Simulation summary

crystal & system & theory & remark & result \\
\hline
β-Si3N4(0001) with 6.0 NH2 and 6.0 NH per nm² & Si atom (in C4H12N2Si; bonded to 2 N, and to N of the surface) of the adsorbed product of the step N-SiH(NMe2)2* + H → N-Si(NMe2)2* + H2 (earlier: SiH(NMe2)3 binds at N-H and loses NMe2 as HNMe2), coverage 0.67 per nm² & PBEsol ΔSCF on r²SCAN+rVV10 geometries & not checked against measurements; the product may have lower forms & ΔBE(Si 2p3/2) relative to Si bonded to H and 3 N in gas-phase SiH(NMe2)3 -1.47 eV \\
clean (100) facet of the cubic polymorph of TaN (distorted structure) & Si atom (in SiH; bonded to H, and to N and 2 Ta of the surface) of reacted SiH3 (split into SiH (on N and Ta) and 2 × H (on Ta)), coverage = 0.65/nm2 & r²SCAN ΔSCF on r²SCAN+rVV10 geometries & not checked against measurements; the thin slab distorts; the surface is metastable, as it has a lower form; the slab is probably too thin, so it may be 0.4 eV off; other products may be lower & XPS chemical shift of Si 2p3/2 vs. Si bonded to 4 H in SiH$_{4}$(g) (adsorbate-free surface work function added) -4.17 eV; silicon 2p3/2 chemical shift (initial-state part, relative to silicon bonded to 4 H in SiH$_{4}$ vapour, after adding the work function of the surface without adsorbates) -0.60 eV; final-state (FS) term of the Si 2p3/2 CLS (ref. Si bound to 4 H in SiH$_{4}$ gas, adsorbate-free surface WF added) -3.57 eV \\
bare InP(110) & Si atom (in Cl3Si; bonded to 3 Cl, and to P of the surface) of reacted SiCl4 (split into Cl3Si (on P) and Cl (on In)), coverage 0.68 per nm² & r²SCAN ΔSCF on r²SCAN+rVV10 geometries & not checked against measurements; other products may be lower & Si 2p3/2 core-level shift with respect to Si bound to 4 Cl atoms in gaseous SiCl$_{4}$ -2.29 eV; initial-state contribution to the Si 2p3/2 core-level shift relative to Si bonded to 4 Cl in gas-phase SiCl$_{4}$ -0.23 eV; final-state contribution to the Si 2p3/2 core-level shift relative to Si bonded to 4 Cl in gas-phase SiCl$_{4}$ -2.06 eV \\
fluorinated ZnO(10-10) (wurtzite) with F at 11.9 per nm² & Si atom (in Cl2HSi; bonded to H and 2 Cl, and to O of the surface) of reacted SiHCl3 (split into Cl2HSi (on O) and Cl (on Zn)), coverage = 0.75/nm2 & HSE06 ΔSCF on r²SCAN+rVV10 geometries & not checked against measurements; the surface is metastable, as it has a lower form; other products may be lower & Si 2p3/2 binding energy shift vs. gaseous SiHCl$_{3}$ (reference Si bonded to H and 3 Cl) 0.10 eV \\
hydroxyl-terminated α-Al$_{2}$O$_{3}$(0001) at a bridging OH coverage of 15.3 nm⁻² & Si atom (in Cl2Si; bonded to 2 Cl, and to 3 O of the surface) of the adsorbed product of the step O-H* + O-SiCl3* → (O)2SiCl2* + HCl (earlier: SiCl4 binds at O-H and loses Cl as HCl), coverage = 0.73/nm2 & r²SCAN ΔSCF on r²SCAN+rVV10 geometries & not checked against measurements; the product may have lower forms & Si 2p3/2 core-level shift with respect to Si bound to 4 Cl atoms in gaseous SiCl$_{4}$ -3.24 eV; initial-state contribution to the Si 2p3/2 core-level shift relative to Si bonded to 4 Cl in gas-phase SiCl$_{4}$ -2.36 eV; final-state contribution to the Si 2p3/2 core-level shift relative to Si bonded to 4 Cl in gas-phase SiCl$_{4}$ -0.88 eV \\